Compound; Symmetry; System; Theory; Result
ordered PbS0.25Se0.5Te0.25; #12; (001)-plane biaxial strain: -1.5%; DFT-r2SCAN; "cell parameter a 14.38 Å; unit-cell edge length b 4.330 Å; unit cell dimension c 7.702 Å; density 8.078 g/cc; average nearest-neighbor distance ⟨d_NN⟩ 3.050 Å; d_min(S–first shell) 3.003 Å"
ordered Cd0.125Mg0.875S0.75Se0.25; #156; -; DFT-HSE06; volume per atom 23.9 A^3/atom